Computed values

r2SCAN, from the Fermi surface gives Y3S4 (Pm-3m) a mean free-carrier plasma frequency ωpl of 3.87 eV. Boltzmann equation in r2SCAN+rVV10 gives Be4VS5 (P3m1) (temperature: 300, grain: 20) (remark: without scattering by spins) a directionally averaged lattice thermal conductivity κL at 300 K from the r2SCAN phonon BTE of 18.69 W/m-K, a r2SCAN BTE phonon thermal conductivity κph in the direction of poorest heat conduction at 300 K of 6.22 W/m-K, a ratio of maximum to minimum directional lattice thermal conductivity at 300 K from the Boltzmann transport equation with the r2SCAN functional of 4.01 and an average lattice thermal conductivity at 300 K for a grain size of 20 nm (r2SCAN+rVV10) of 7.3 W/m-K. phonons alone in r2SCAN, at 300 K predicts that YZr2B6 (P6/mmm) (spin-orbit: if heavy) has a phonon contribution to the electrical resistivity at 300 K at the r2SCAN level, with any spin-orbit coupling (SOC) correction included of 7.97 μΩ·cm and a r2SCAN electron mean free path at 300 K, including any spin-orbit correction of 20.4 nm. r2SCAN+U predicts that Al3VO6 (R3) has a shear modulus of 124 GPa and an elastic modulus of 319 GPa. phonons at Γ and the response to a field (r2SCAN) gives NaSr2Zr2TaN6 (C2/m) (temperature: 300, bands: hse06, carriers: electrons, doping: 19) a static dielectric constant εs (AMSET input) of 305.0 and an effective phonon energy for polar optical scattering of 60 meV. r²SCAN predicts that TaW3 (Fm-3m) has a shear modulus of 125 GPa and an elastic modulus of 329 GPa. r2SCAN+rVV10 gives NaLiV2Mo2O12 (R3) a ΔEf of -2.30 eV atom⁻¹. r²SCAN gives AgCuSiTe3 (Cc) a calculated VBM–CBM gap of 0.52 eV. r2SCAN+rVV10 gives Cs2BiSb (P212121) an average volume per atom of 47.9 Å³/atom. r2SCAN, for the best-conducting or the mean polarisation predicts that MgPtSn (P63mc) (remark: above a zero of ε1 at 3.16 eV that is too damped to count) has a lowest plasmon resonance energy (max-conductivity or avg. polarization) of 14.54 eV. r²SCAN gives Zr4BN3 (Pm-3m) a B0 of 234 GPa. r²SCAN predicts that CuSeS (P213) has an average volume per atom of 17.7 Å³/atom. r2SCAN+rVV10 predicts that Ba2CuGa3 (P-6m2) has a ΔEf of -0.40 eV atom⁻¹. r²SCAN predicts that K3Sr2P (P4/nmm) has a B0 of 8 GPa. r²SCAN gives Cu2MgO4 (I41/a) a mass density of 5.33 g/cm³, an energy relative to competing phases of 12 meV per atom and a cohesive energy per atom of 4.27 eV atom⁻¹. r²SCAN gives CaZr(AsO4)2 (I-4m2) a ΔEf of -2.38 eV atom⁻¹.